Simulation summary

Compound	Space group	Functional	Formation energy [eV per atom]
Th₂Ni₃ZnSi₄	P4̄m2	r2SCAN	-0.79